Simulation summary

Within PBE0, YTlTe₂ (I4/mcm) is found to have a theoretical band gap of 1.68 eV.
Within HSE06@PBE, BaAl₂SnO₆ (R32) (at 4.5 GPa) is found to have a theoretical band gap of 1.65 eV.